First-principles data

- Hf3Ru2Pd (space group P4/mmm): GGA-PBEsol (remark: doubtful) electron-phonon coupling strength λ 0.767
- Cd2SnGeP4 (space group I-4), +2.4% biaxial strain in the (100) plane: GGA-PBEsol V/N 24.0 Å³/atom
- ZnMnCl$_2$ (space group C2/m): GGA-PBEsol B$_0$ 11 GPa
- YSeI (space group Pmmn), biaxial ε$_∥$ = -1%, (001) plane: TASK theoretical bandgap 3.51 eV
- KCsSb$_2$O$_4$ (space group C2): GGA-PBEsol (remark: doubtful: it relaxed to a cell whose proportions differ from the given one's by over 8%) orientationally averaged electronic relative permittivity ε$_r$,∞ 3.604, static refractive index n(0) averaged over directions 1.899
- RuTiLiSb (space group F-43m): HSE theoretical bandgap 1.66 eV
- Ba$_5$Sb$_2$OTe (space group P4/mmm), lattice fixed to that of Ba$_5$Sb$_2$OSe: GGA-PBEsol (remark: without LO-TO splitting) highest optical phonon frequency at Γ 241 cm-1
- Ti2HfNbC4 (space group P4mm): r²SCAN+SOC V/N 11.0 Å³/atom
- SrCaPbSnO₆ (space group No. 7): optB86b-vdW (remark: doubtful: it includes the strain energy of another functional's geometry) E$_{mix}$ (ref. Sr$_2$PbSnO$_6$ and Ca$_2$PbSnO$_6$, both P21/c) 6.693 meV/atom
- HgRbCsTe (space group F-43m): SevenNet-0+D3(BJ) (machine-learned potential) wavenumber of the lowest-lying optical phonon at the Brillouin zone centre (negative if imaginary) 32.86 cm-1
- Al$_6$PdCa (space group P4/mmm), biaxial ε$_∥$ = -1.6%, (001) plane: vdW-DF-cx V/N 19.0 Å³/atom
- Ni2Al (space group Cmc21), at 2.5 GPa: EAM (force field) wavenumber of the lowest-lying optical phonon at the Brillouin zone centre (negative if imaginary) 78.20 cm-1
- Pd$_2$Rb$_3$KO$_4$ (space group Cm): r²SCAN (remark: doubtful) harmonic average of the effective mass of holes over crystal directions 1.860 m0
- LuO3 (space group Cmcm), -2% biaxial strain in the (001) plane: HSE V/N 11.3 Å³/atom
- LiCd2GaO4 (space group I-42m), on the lattice of LiZn2GaO4: MACE-MPA-0 (machine-learned potential) wavenumber of the lowest-lying optical phonon at the Brillouin zone centre (negative if imaginary) 106.8 cm-1
- Ba2SrCa3As6 (space group R32): r²SCAN enthalpy of formation -1.29 eV atom⁻¹